{"compound": "sapphire (Al2O3)", "system": "silicon–germanium complex (Si_Al–Ge_Al), in its lowest form at each charge", "method": "r2SCAN", "remark": "not checked against measurements", "relaxation volume ΔV_rel of the -2 charge state, Fermi energy at the valence band edge [Å³]": 23.8, "defect relaxation volume in charge state -2 at E_F = E_CBM [Å³]": 7.9, "formation energy shift per percent of tensile biaxial (001) strain, q = -2, at E_F = E_V [meV/%]": -829, "formation energy change per unit tensile strain under [100] uniaxial stress, q = -2, E_F at the valence band maximum [meV/%]": -292}
{"compound": "4H-CSi", "system": "vacancy–germanium complex (Vac_C–Ge_Si), in its lowest form at each charge", "method": "HSE06", "remark": "not checked against measurements", "relaxation volume ΔV_rel of the +1 charge state, Fermi energy at the valence band edge [Å³]": 1.0, "defect relaxation volume in charge state +1 at E_F = E_CBM [Å³]": 1.4, "formation energy shift per percent of tensile biaxial (001) strain, q = +1, at E_F = E_V [meV/%]": -38, "strain derivative of the defect formation energy for uniaxial stress along [100] (tensile strain positive), charge state +1, E_F at the VBM, minimum over defect orientations [meV/%]": -34, "maximum strain derivative of the defect formation energy over orientations, uniaxial tension along [100], charge state +1, Fermi level at the VBM [meV/%]": 22}
{"compound": "cubic O3Y2", "space_group": "Ia-3", "system": "indium in an interstitial position, in the lowest form on its migration path", "method": "PBEsol", "remark": "not checked against measurements", "relaxation volume ΔV_rel of the +1 charge state, Fermi energy at the valence band edge [Å³]": 18.9, "defect relaxation volume in charge state +1 at E_F = E_CBM [Å³]": 23.0}
{"compound": "quartz (O2Si)", "space_group": "P3221", "system": "magnesium–carbon complex (Mg_Si–C_Si), in its lowest form at each charge", "method": "r2SCAN", "remark": "depends on the cell's size; not checked against measurements", "Ω_rel at q = 0 [Å³]": -1.1, "rate of change of formation energy with (001) in-plane biaxial tensile strain at charge 0 [meV/%]": -96, "dE_f/dε for uniaxial stress ∥ [100] (ε > 0 in tension, q = 0, min. over orientations) [meV/%]": -44, "rate of change of the formation energy with uniaxial-stress tensile strain along [100], q = 0, highest value over orientations [meV/%]": -31}
{"compound": "AlIr", "space_group": "Pm-3m", "system": "argon in an interstitial position, most stable site, Ar next to 4 Al and 2 Ir", "method": "r2SCAN", "remark": "the real crystal is probably full of vacancies, unlike this ideal one; rough, from a coarse k-mesh", "relaxation volume [Å³]": 29.3}
{"compound": "cubic SZn", "system": "sodium–silver complex (Na_Zn–Ag_Zn), in its lowest form at each charge", "method": "HSE06", "remark": "not checked against measurements", "Ω_rel at q = 0 [Å³]": 22.2, "lowest (most negative or least positive) strain derivative of the formation energy among defect orientations, (001) biaxial tension, q = 0 [meV/%]": -127, "max. slope of formation energy vs. (001) biaxial tensile strain across orientational variants of the defect, charge 0 [meV/%]": -4, "dE_f/dε for uniaxial stress ∥ [110] (ε > 0 in tension, q = 0, min. over orientations) [meV/%]": -78, "rate of change of the formation energy with uniaxial-stress tensile strain along [110], q = 0, highest value over orientations [meV/%]": 41}
{"compound": "N2TaTi", "space_group": "I41/amd", "system": "diffusion of interstitial fluorine, at the highest saddle for diffusion within the (001) plane, F next to 1 Ti and 1 Ta and 2 N, host N displaced off the lattice sites", "method": "r2SCAN", "remark": "the real crystal is probably full of vacancies, unlike this ideal one; rough, from a coarse k-mesh", "relaxation volume [Å³]": 14.8}
{"compound": "Al2Pt", "space_group": "Fm-3m", "system": "diffusion of interstitial chlorine, at rest Cl takes a site of Pt and pushes that atom out, at the highest saddle for diffusion in three dimensions, Cl next to 2 Al and 2 Pt, host Al displaced off the lattice sites", "method": "r2SCAN", "remark": "rough, from a coarse k-mesh", "relaxation volume [Å³]": 24.0}
{"compound": "wurtzite BeO", "space_group": "P63mc", "system": "Ni on Be's site next to a vacancy of Be, in the lowest form on its migration path", "method": "r2SCAN", "remark": "a rival form or path lies close; not checked against measurements", "relaxation volume ΔV_rel of the -2 charge state, Fermi energy at the valence band edge [Å³]": 11.7, "defect relaxation volume in charge state -2 at E_F = E_CBM [Å³]": -4.1}
{"compound": "ScAl", "space_group": "Pm-3m", "system": "B trapped at a vacancy of Al, B next to 8 Sc and 6 Al", "method": "r2SCAN", "remark": "rough, from a coarse k-mesh", "relaxation volume [Å³]": -11.2}
{"compound": "2H-AlN", "system": "vanadium atom occupying an aluminum lattice site, in its lowest form at each charge", "method": "HSE06", "remark": "not checked against measurements", "relaxation volume ΔV_rel of the +1 charge state, Fermi energy at the valence band edge [Å³]": 1.4, "defect relaxation volume in charge state +1 at E_F = E_CBM [Å³]": 8.4, "formation energy shift per percent of tensile biaxial (001) strain, q = +1, at E_F = E_V [meV/%]": 46, "formation energy change per unit tensile strain under [100] uniaxial stress, q = +1, E_F at the valence band maximum [meV/%]": 16}
{"compound": "wurtzite GaN", "space_group": "P63mc", "system": "nitrogen–silicon complex (N_i–Si_Ga), in its lowest form at each charge", "method": "r2SCAN", "remark": "not checked against measurements", "relaxation volume ΔV_rel of the +1 charge state, Fermi energy at the valence band edge [Å³]": 7.5, "defect relaxation volume in charge state +1 at E_F = E_CBM [Å³]": 13.2, "formation energy shift per percent of tensile biaxial (001) strain, q = +1, at E_F = E_V [meV/%]": -124, "strain derivative of the defect formation energy for uniaxial stress along [100] (tensile strain positive), charge state +1, E_F at the VBM, minimum over defect orientations [meV/%]": -67, "maximum strain derivative of the defect formation energy over orientations, uniaxial tension along [100], charge state +1, Fermi level at the VBM [meV/%]": 9}
{"compound": "hafnon (HfO4Si)", "system": "yttrium–fluorine complex (Y_Hf–F_O), in its lowest form at each charge", "method": "DD-r2SCAN", "remark": "not checked against measurements", "relaxation volume ΔV_rel of the +1 charge state, Fermi energy at the valence band edge [Å³]": 10.0, "defect relaxation volume in charge state +1 at E_F = E_CBM [Å³]": 13.9}
{"compound": "zinc-blende ZnSe", "space_group": "F-43m", "system": "Au on Zn's site, in its lowest form at each charge", "method": "r2SCAN", "remark": "not checked against measurements", "Ω_rel at q = 0 [Å³]": 5.7, "lowest (most negative or least positive) strain derivative of the formation energy among defect orientations, (001) biaxial tension, q = 0 [meV/%]": -74, "max. slope of formation energy vs. (001) biaxial tensile strain across orientational variants of the defect, charge 0 [meV/%]": 8, "dE_f/dε for uniaxial stress ∥ [110] (ε > 0 in tension, q = 0, min. over orientations) [meV/%]": -37, "rate of change of the formation energy with uniaxial-stress tensile strain along [110], q = 0, highest value over orientations [meV/%]": 4}
{"compound": "rutile GeO2", "space_group": "P42/mnm", "system": "Ta on Ge's site next to a vacancy of Ge, in the lowest form on its migration path", "method": "r2SCAN", "remark": "not checked against measurements", "relaxation volume ΔV_rel of the -3 charge state, Fermi energy at the valence band edge [Å³]": 14.9, "defect relaxation volume in charge state -3 at E_F = E_CBM [Å³]": -9.8}
{"compound": "rutile SnO2", "space_group": "P42/mnm", "system": "Ga on Sn's site next to Ga on Sn's site, in its lowest form at each charge", "method": "DD-r2SCAN", "remark": "the pair may not be bound; not checked against measurements", "relaxation volume ΔV_rel of the -2 charge state, Fermi energy at the valence band edge [Å³]": -7.3, "defect relaxation volume in charge state -2 at E_F = E_CBM [Å³]": -24.5, "formation energy shift per percent of tensile biaxial (001) strain, q = -2, at E_F = E_V [meV/%]": 70, "formation energy change per unit tensile strain under [100] uniaxial stress, q = -2, E_F at the valence band maximum [meV/%]": 14}